H migration by the interstitial mechanism in Nb2N (P-31m) (at the highest saddle for diffusion in three dimensions, H next to 4 Nb and 3 N) was studied in r²SCAN, where its minimum H-Nb distance equals 1.81 angstrom, its minimum H-N distance equals 2.13 angstrom, its distance from H to the nearest ideal Nb lattice site equals 1.75 angstrom and its jump length of H equals 2.77 angstrom.